First-principles data

compound; space group; case; method; remark; result
the transition state in the aqueous cleavage of the Si-H bond of SiH-H on an edge of a ten-atom cage cut from silicon and capped with H, as on a (100) face (a cluster model of silicon) by HF with H3O⁺; -; "3 further explicit waters, etchant at 1 mol/L, its parts already together, direct path with no adduct; at this point: Si-F forms, Si-H breaks and 3 H transfers"; ωB97M-V/SMD//B3LYP-D4; -; "Wiberg bond index of the Si–H bond to the leaving group 0.45; intrinsic atomic orbital (IAO) charge on the Si center 0.54 e; IAO partial charge of the leaving hydrogen atom -0.26 e; bond order (Wiberg) of the nascent Si–F bond 0.34"
one H2S molecule on free-standing graphene with a hexavacancy formed by removing one six-membered ring; -; -; RPBE-D3(0) on r2SCAN+rVV10 geometries; "r2SCAN+rVV10 missed its lab check on the few such cases measured; one such state, which may not be the lowest"; energy change on dissociative chemisorption from the free gas -9.41 eV
bare Cu(100); -; "C atom (bonded to 3 F and C; one of 2 alike) of intact adsorbed hexafluoroacetylacetone (enol), coverage 0.99 per nm²"; RPBE ΔSCF on r2SCAN+rVV10 geometries; its lab check passed, but had no case like this; C 1s binding energy (referenced to the Fermi level, calibrated to one measured line) 291.17 eV
BiSbTe3; P2/m; substitutional hydrogen on the tellurium site, ordered-alloy host, defect on the 2n position with 1 Sb and 2 Bi neighbours (mean distance 3.04 Å), pure elements as chemical-potential references, Δμ = 0; r2SCAN+rVV10 with HSE06 band edges; "an unsure finite-size correction; a lower state may be missing; not checked against measurements"; "midgap formation energy 1.70 eV; most stable charge state with the Fermi level at midgap 1 e"
MgO (magnesia); -; complex formed by substitutional boron on the magnesium site and substitutional sodium on the magnesium site, charge state 0; r²SCAN; -; "mean Bader charge on 2 O atoms at 1.4 Å from the defect centre -1.66 e; Bader effective charge of an individual O atom at a distance of 2.2 Å from the defect center -1.65 e; Bader effective charge of an individual O atom at a distance of 2.4 Å from the defect center -1.68 e; mean Bader charge on 2 Mg atoms at 2.5 Å from the defect centre 1.67 e; Bader effective charge of an individual O atom at a distance of 2.7 Å from the defect center -1.65 e; mean Bader charge on 3 O atoms at 3.1 Å from the defect centre -1.65 e"
zinc-blende silicon carbide; -; substitutional silver on the silicon site, 3C polytype, charge +1, spin 1, about C3v symmetry, nucleus: Si with 4 C at 1.87 to 1.89 Å, 3.76 Å from the atom with the most spin, mean of 3 alike; PBEsol on HSE06 geometries; -; spin density integrated over the atom's Voronoi cell 0.006 electrons
InP (indium(III) phosphide); -; complex formed by substitutional cadmium on the indium site and substitutional cadmium on the indium site, -1 charge state, S = 1/2, near-C2v symmetry; HSE06; probably depends on the cell's size; "net unpaired spin on all cadmium atoms combined 0.06 electrons; net unpaired spin on all indium atoms combined 0.01 electrons; net unpaired spin on all phosphorus atoms combined 0.93 electrons"
HfN; Fm-3m; In migration by the vacancy mechanism, on Hf's site, paired with a vacancy of Hf; r²SCAN; -; "net atomic charge of In from Bader analysis, lowest-energy state 1.65 e; magnetic moment of In in the lowest-energy state 0 μB; defect-induced volume change upon relaxation, lowest-energy state -0.5 Å^3; shortest In-N distance in the lowest-energy state 2.20 angstrom"